{"compound": "Mg7Au2In(105) slab", "space_group": "I4/mmm, tetragonal", "method": "r²SCAN", "vacuum work function [eV]": 3.6}